With PET-OMAD-S (machine-learned potential), we obtain for Lu1 Mg6 Sc1 [P-6m2] a formation enthalpy of -0.01 eV atom⁻¹.
With DFT-PBEsol, we obtain for ordered TiGaSn0.5Ge0.5 [P4mm] (-3.6% equibiaxial strain in (001)) a density of states within about 0.2 eV of the Fermi energy of 0.519 states/eV per atom, an E_strained − E_unstrained of 30.33 meV/atom and an average in-plane stress (σ_xx + σ_yy)/2 (tensile > 0) of -8.377 GPa.
Calculations on Mo1 Nb1 W2 [Pm] (ε_[100] = +0.75%, uniaxial) with DFT (r2SCAN) yield a density of states within about 0.2 eV of the Fermi energy of 0.386 states/eV per atom, a ⟨v_F⟩ of 7.788 10⁵ m/s, an E_strained − E_unstrained of 0.646 meV/atom and a σ_uniaxial (tensile > 0) of 1.760 GPa.
Calculations on ordered Hg0.75Zn0.25S0.5Se0.5 [P3m1] with Stillinger-Weber (force field) yield a B_0 of 65 GPa.
Calculations on Ba2 Fe1 Nb1 O6 [P4/mmm] (AFM stacking of FM (100) layers) with DFT-PBE yield a net magnetic moment μ of 0.00 Bohr magnetons per atom.
Calculations on GeSi7 [Pmm2] (at 3 GPa) with GFN1-xTB (tight binding) yield a calculated energy gap of 0.27 eV.
With DFT-PBEsol, we obtain for Hf2 O8 Pb1 Si1 [Pm] a calculated lowest direct band-gap energy E_dir of 1.421 eV.
Calculations on Ti2MoN3 [Immm] (at 4 GPa) with DFT (r2SCAN) yield a maximum first-shell bond length around titanium of 2.131 Å and a relative change in volume ΔV/V_0 of -1.241 %.
With GLLB-SC, we obtain for Br4 C1 Mg4 [I4/mmm] (at a pressure of 6 GPa) an electron effective mass of 0.22 m₀.
Calculations on ordered Si0.5Ge0.5 [P63/mmc] with DFT-PBEsol yield a density of states within about 0.2 eV of the Fermi energy of 0.366 states/eV per atom, an E − E(Imm2) of 267.3 meV/atom, a G_VRH of 26.67 GPa and a VRH Young's modulus of 71.38 GPa.
Calculations on antiperovskite Cu3PdN (-1.5% equibiaxial strain in (110)) with SevenNet-l3i5 (machine-learned potential) yield a V/N of 11.5 Å³ per atom.
Calculations on Al2 Ba1 O6 Zr1 [R32] with DFT-PBEsol yield a lowest q = 0 optical phonon frequency ν_opt (minus sign if imaginary) of -232.0 1/cm.